Calculated properties

compound; space group; case; theory; remark; result
cubic Bi2Rh3S2; I213, no. 199; P atom occupying a S lattice site, 1-in-8 replacement; DFT (r2SCAN); -; "lattice constant a 8.248 Å; mean distance from the doped site to its 3 nearest neighbours 2.291 Å; change in volume per atom -0.493 %"
tetragonal Ga4V2Hf; I4/mmm, no. 139; -; DFT (r2SCAN); -; formation energy -0.42 eV per atom
InGaSe3; Cc; neutral Ga-on-In antisite, 30-atom cell, from the pure elements; PET-OMat-S (machine-learned potential); -; formation energy -0.09 eV
orthorhombic Ni3CoFe; Cmcm, no. 63; -; BEEF-vdW; -; "density of states within about 0.2 eV of the Fermi level 0.929 states/eV per atom; spin polarisation near the Fermi level -68.15 %; largest spin moment on one atom 2.752 μB"
tetragonal AuNaC2; P4/mmm, no. 123; -; HSEsol; -; "shear modulus (Hill average) 26.09 GPa; Young's modulus (Hill average) 67.04 GPa; Poisson's ratio (Hill average) 0.285"
orthorhombic In3AgAu12; Amm2, no. 38; neutral Au monovacancy (site 2 of 6), relative to the pure elements, supercell of 32 atoms; vdW-DF3-opt2; doubtful: it includes the strain energy of another functional's geometry; formation energy 0.50 eV
(001)-oriented orthorhombic NbTaGe surface; Pnma, no. 62; 8.4 Å thick layer; DFT (PBEsol); -; work function 4.39 eV
tetragonal ScYMg14; P4/mmm, no. 123; In atom occupying a Mg lattice site (next to 8 Mg), 7.14% In doping; LDA+SOC; -; density of states within about 0.4 eV of the Fermi level 0.520 states/eV per atom
(11-20)-oriented rhombohedral ordered AlAs0.4Sb0.6 surface; R3m, no. 160; 8.4 Å thick layer; DFT (r2SCAN); -; surface energy 0.63 J/m²
Sc5N4; R-3m; neutral Sc vacancy (site 3 of 3), 36-atom cell; MVS; -; density of states within about 0.4 eV of the Fermi level 0.143 states/eV per atom
rhombohedral CuCo; R-3m, no. 166; -; PET-OMat-S (machine-learned potential); -; "shear modulus (Hill average) 68.86 GPa; Young's modulus (Hill average) 181.4 GPa; elastic constant C11 291.6 GPa; elastic constant C12 120.3 GPa; elastic constant C13 93.16 GPa; elastic constant C33 295.3 GPa"
Ga3MnCa3Ge2; -; (10-10)-oriented slab, ≈12-Å-thick layer, indices in the ordered crystal's lattice basis; DFT (r2SCAN); -; magnetic moment 0.42 μB per atom
cubic WV; Pm-3m, no. 221; neutral W monovacancy, supercell of 32 atoms; DFT (r2SCAN); -; "mean outward shift of the defect site's first shell of neighbours -0.056 Å; largest shift of a host atom 0.056 Å"
orthorhombic FeTaSi; Pnma, no. 62; Ti atom occupying a Ta lattice site, 1-in-8 replacement; PET-OMAD-S (machine-learned potential); -; substitution energy -0.33 eV
rhombohedral scandium(III) telluride (Sc2Te3); R-3c, no. 167; (0001) surface, 9.9 Å thick layer; DFT-LDA; -; ionization energy 5.60 eV
tetragonal ZrCo2Si2; I4/mmm, no. 139; W atom occupying a Zr lattice site, 1-in-5 replacement; optB88-vdW; -; density of states within about 0.4 eV of the Fermi level 0.585 states/eV per atom
monoclinic Al2B3As3Sb2; C2, no. 5; -; DFT-LDA; -; density of states within about 0.4 eV of the Fermi level 0.113 states/eV per atom
(110)-oriented tetragonal Al2CuNi2Pt surface; P4mm, no. 99; 6.2 Å thick layer; DFT (r2SCAN); doubtful; density of states within about 0.2 eV of the Fermi level 0.620 states/eV per atom
cubic Sr2P; Fd-3m, no. 227; -; MACE-MPA-0 (machine-learned potential); -; bulk modulus 21 GPa
tavorite FeLiSO4F; P-1, no. 2; Te atom occupying a S lattice site, 1-in-4 replacement; DFT (r2SCAN); -; "lattice constant a 5.673 Å; lattice constant b 5.374 Å; lattice constant c 7.229 Å; mean distance from the doped site to its 4 nearest neighbours 1.961 Å; change in volume per atom 6.273 %"
(11-20)-oriented rhombohedral Zn2AgBa surface; R3m, no. 160; 11.2 Å thick layer; HISS; doubtful: it includes the strain energy of another functional's geometry; surface energy 0.68 J/m²
CuPdLa2O6; -; (11-20)-oriented slab, thickness of about 8 Å, with substitution of the outermost O by Se; MGGAC; doubtful: a missing or small moment may come from starting with too little spin, or none; density of states within about 0.2 eV of the Fermi level 0.251 states/eV per atom
Al5IrFe4; -; (110)-oriented slab, thickness of about 8 Å, with substitution of the outermost Al by Ga; hybrid DFT (HSE06); doubtful; work function 4.81 eV
rhombohedral AgSb2Te4; R-3m, no. 166; free-standing 2D crystal, 1-layer; r2SCAN+D3(BJ); -; "mean distance to the nearest neighbour 2.963 Å; height between the outermost atoms 10.55 Å; lattice constant a 4.219 Å"